Simulation summary

Compound, Symmetry, Functional, Resistivity ρ at 300 K [uOhm cm]
TaW2Ru, Pm, PBEsol, 31.8
CaY2InC, P4/mmm, r2SCAN, 129.7